PET-MAD-S 1.6 (machine-learned potential) predicts that O₆RaSb₂ (P-31m) has a min. optical phonon freq. at Γ (imag. as negative) of 89.17 1/cm.

PET-OMat-S (machine-learned potential) gives UPt4Ag (F-43m) a min. optical phonon freq. at Γ (imag. as negative) of 29.03 1/cm.

PET-MAD-S 1.6+D3(BJ) (machine-learned potential) predicts that Al₂As₃In₃Sb₂ (Imm2) has a min. optical phonon freq. at Γ (imag. as negative) of 34.56 1/cm.

HSE06 predicts that Au₂NbSe (R-3m) has a min. optical phonon freq. at Γ (imag. as negative) of -40.23 1/cm.

MACE-MPA-0 (machine-learned potential) predicts that Ag₄CdSc₅ (P4/mmm) has a min. optical phonon freq. at Γ (imag. as negative) of 48.79 1/cm.

PET-OMAD-S (machine-learned potential) gives AgCd₂Pt₃ (P4/mmm) a min. optical phonon freq. at Γ (imag. as negative) of 57.93 1/cm.

GFN1-xTB (tight binding) predicts that GeN₈PbSi₄ (I-4) has a min. optical phonon freq. at Γ (imag. as negative) of 112.5 1/cm.

PET-OMat-S (machine-learned potential) predicts that AlMo₅W₃ (Imm2) has a min. optical phonon freq. at Γ (imag. as negative) of 113.7 1/cm.